{"compound": "the gas-phase addition MoO2Br2 + H2O → MoO(OH)2Br2", "method": "ωB97X-D3(BJ)", "Hirshfeld charge q_Mo in reactant 1 [e]": 0.83, "length of the reacting H–O bond in the second reactant [Å]": 0.96, "second-reactant Mayer bond order for the H–O bond that undergoes reaction": 1.00}
{"compound": "o-HfO2", "space_group": "Pca21", "system": "pair made of the H interstitial and an O self-interstitial (H(i)–O(i)), charge 0, spin 1/2, about C1 symmetry, nucleus: Hf with 7 O at 2.02 to 2.24 Å, 2.08 Å from the atom with the most spin", "method": "HSE", "remark": "this charge is never the stable one; the electron may be partly the host's own; the isotropic part lacks core polarization", "¹⁷⁷Hf Fermi contact hyperfine interaction [MHz]": -23.0, "axial part (A∥ − A_iso)/2 of the ¹⁷⁷Hf hyperfine tensor [MHz]": -0.57}
{"compound": "low-density a-InGaZnO4 (ρ = 5.24 g/cm³)", "system": "O atom (bonded to 1 In and 3 Zn; to 2 In and 2 Zn without the defect; 2.95 Å from the defect) at interstitial H (charge -1; as H on metal; nearest metals Zn at 1.7 Å, Zn at 1.8 Å, Ga at 3.3 Å, In at 3.5 Å and In at 3.6 Å)", "method": "HSE06 on r2SCAN geometries", "remark": "such values missed their lab check; a learned potential made the glass; usually not the lowest form at this charge; includes a lasting rearrangement of the glass", "¹⁷O quadrupolar coupling constant C_Q [MHz]": 3.30}
{"compound": "silanol-terminated SiO2 (α-cristobalite, (101) face) with 4.9 single ≡Si–OH sites per nm²", "system": "N atom (in H3N2Ru; bonded to 2 H, N and Ru) of the adsorbed product of the step O-Ru(C5H5)* + N2H4 → O-Ru(NHNH2)* + CpH (earlier: RuCp2 binds at O-H and loses Cp as CpH), θ = 0.61 nm⁻²", "method": "HSE06 ΔSCF on r2SCAN+rVV10 geometries", "remark": "its lab check passed, but had no case like this; the product may have lower forms", "E_B(N 1s) (adsorbate-free surface E_vac = 0, calibrated to one experimental line) [eV]": 407.42}
{"compound": "ferroelectric t-KNbO3(001) (P4mm) between (001)-oriented iridium plates with no voltage across them", "system": "17 cation planes thick, ending in NbO2, fcc Ir strained to fit the film, abrupt single-domain model", "method": "PBEsol with a finer k-mesh on r2SCAN+rVV10 geometries", "remark": "the same calculation in r2SCAN+rVV10 missed its lab check; sensitive to the k-mesh; carriers spilled into the film in r2SCAN+rVV10, so barriers and fields reflect a pinned band edge, not the interface; includes any change in the interface's bonding", "change in electron Schottky barrier height on polarization reversal (P away from minus toward the electrode) [eV]": 0.52}
{"compound": "amorphous oxide of In and Ga in the atomic ratio 2:1", "system": "O atom (bonded to 1 In and 3 Ga; 2.69 Å from the defect) at interstitial H (charge +1; as a hydroxyl; nearest metals Ga at 2.5 Å, Ga at 2.6 Å, In at 2.7 Å, In at 2.8 Å and In at 2.9 Å)", "method": "r²SCAN", "remark": "not checked against measurements; a learned potential made the glass; without the cell's charged background, about 0.2 eV higher per unit of positive charge; with the core hole its sign may differ", "O 1s XPS binding energy shift (initial-state approximation) referenced to the mean of all O sites in the defect-free film [eV]": 0.46, "initial-state contribution to the O 1s binding energy shift, referenced to the same atom with no defect present [eV]": -0.01}
{"compound": "isolated Ir atom on free-standing Stone-Wales-defected graphene", "method": "HSE06+rVV10 on r2SCAN+rVV10 geometries", "remark": "not checked against measurements; the atom heals the defect; the highest hop lies on one face, not in the crossing", "barrier to cross the sheet from its landing position [eV]": 2.05}
{"compound": "NH2/NH-terminated amorphous Si3N4 (4.3 NH2/nm², 4.3 NH/nm²)", "system": "reaction [C2H3O2]* + RuCpEt(CO)2 → [C2H3O2]Ru(C5H5)Et(CO)* + CO (RuCpEt(CO)2 = dicarbonyl(cyclopentadienyl)(ethyl)ruthenium) at a full inhibitor layer of acetic acid (bound by AcOH + NH2* → C2H3O2* + NH3; 4.3 per nm²), A = 1.16 nm², P = 10 Pa", "method": "transition-state theory on r2SCAN+rVV10", "remark": "not checked against measurements; from a constrained structure, not a true saddle; its edge-sharing tetrahedra may be unusually reactive; one patch of a glass that a learned potential made; the separated products may be too high; the slab has a lower form; with estimated vibrations", "log10(r_net / s⁻¹) per site at 150 °C, competing reactions neglected": -21.7, "log10(r_net / s⁻¹) per site at 250 °C, competing reactions neglected": -18.3, "log10(r_net / s⁻¹) per site at 350 °C, competing reactions neglected": -15.9}
{"compound": "the gas-phase dissociative electron attachment e⁻ + SiH2(OH) → SiH2⁻ + OH", "method": "ωB97M-V//ωB97X-D3(BJ)", "remark": "not checked against measurements", "0 K thermochemical threshold energy [eV]": 3.14}
{"compound": "AlN(10-10) with NH2 and H coadsorbed on all surface Al and N sites, respectively (one per site)", "system": "reaction N-AlMe2* + H → N-AlMe(CH2)* + H2 (hydrogen abstraction by a radical; following N-H* + AlMe3 → N-AlMe2* + CH4; the grafted Al is bonded to one N and one NH2 of the surface), lateral cell size 0.93 nm²", "method": "transition-state theory on r2SCAN+rVV10", "remark": "not checked against measurements", "log10 of the reaction rate per free site (s⁻¹) from the gas phase at 1 Torr and 100 °C": 5.7, "log10 of the reaction rate per free site (s⁻¹) from the gas phase at 1 Torr and 200 °C": 5.5, "log10 of the reaction rate per free site (s⁻¹) from the gas phase at 1 Torr and 300 °C": 5.5, "log10 of the reaction rate per free site (s⁻¹) from the gas phase at 1 Torr and 400 °C": 5.4}
{"compound": "bare Ru(0001)", "system": "reaction [C4H9S]* + Ru(EtCp)(NC4H4) → EtCp* + [C4H9S]Ru(NC4H4) (Ru(EtCp)(NC4H4) = (ethylcyclopentadienyl)(pyrrolyl)ruthenium) at a full inhibitor layer of butanethiol (bound by BuSH → C4H9S* + ½ H2; 5.7 per nm²), less one molecule per cell,, 1.57 nm² cell, gas at 10 Pa", "method": "transition-state theory on rev-vdW-DF2//r2SCAN+rVV10", "remark": "not checked against measurements; an inhibitor lifts off the surface, over an unknown barrier; from a constrained structure, not a true saddle; includes a rearrangement of the surface; the top may be a constrained point on the way into the layer; with estimated vibrations", "log10 k_fwd (k_fwd in s⁻¹, adsorbed reactant) at 250 °C": -16.6}
{"compound": "interstitially incorporated K in amorphous Zr2Al2O7", "system": "electron chemical potential at midgap", "method": "DD-PBE0 on r2SCAN geometries", "remark": "not checked against measurements; a learned potential made the glass", "most stable charge state [e]": 1}
{"compound": "aqueous SiH(NH2)2-NHSiH3 + HF2⁻ reaction (Si–N cleavage, cluster model of hydrogen-rich nitride or polysilazane)", "system": "1 M etchant, 3 more waters treated explicitly, associative channel", "method": "LC-ωPBE-D3(BJ)/SMD//B3LYP-D4", "remark": "this method missed its lab check; probably overstates the barrier, as another protonated group would leave first; ωB97M-V's Si-N barriers are far below those from measured etch rates", "activation free energy at 25 °C (largest rise from the reactants or any earlier minimum) [kJ mol⁻¹]": 71.4, "log10 of the pseudo-first-order Eyring rate constant per bond in s⁻¹ at 25 °C and 1 mol/L etchant": 0.3}
{"compound": "second transition state in the aqueous cleavage of the Ga-As bond of Ga(OH)2(H2O)-AsH2 (a cluster model of GaAs) by acid hydrolysis with H3O⁺", "system": "6 further explicit waters, etchant at 1 mol/L, hydrolysis; at this point: Ga-As breaks", "method": "B3LYP-D4/C-PCM", "Ga–As_LG distance (LG: leaving group) [Å]": 3.125, "magnitude of the imaginary vibrational frequency [cm^-1]": 48}
{"compound": "SiCl4 adsorbed on Ir(111)", "method": "r2SCAN+rVV10//rev-vdW-DF2", "remark": "the same calculation in rev-vdW-DF2 missed its lab check", "adsorption energy, with more negative values meaning stronger binding [eV]": -0.65, "formation energy relative to HCl(g), SiH4(g) and H2(g) [eV]": -3.97}
{"compound": "the reaction CH3C* → CH3* + C* on Si-terminated TiSi(210) (axes b < c < a)", "method": "rev-vdW-DF2", "remark": "this method missed its lab check", "E_a from the adsorbed reactant [eV]": 2.10}